Simulation summary

* BiIn2Se4 in Imma: r2SCAN+rVV10 Bi 6s projected DOS at the Fermi level (states/eV per Bi atom) 0.003, Bi 6p projected DOS at the Fermi level (states/eV per Bi atom) 0.11, In 5s projected DOS at the Fermi level (states/eV per In atom) 0.29, In 5p projected DOS at the Fermi level (states/eV per In atom) 0.12, Se 4p projected DOS at the Fermi level (states/eV per Se atom) 0.14
* ScRuP in P-62m: r2SCAN ρλ along the worst axis 95.1 ×10⁻¹⁶ Ω m²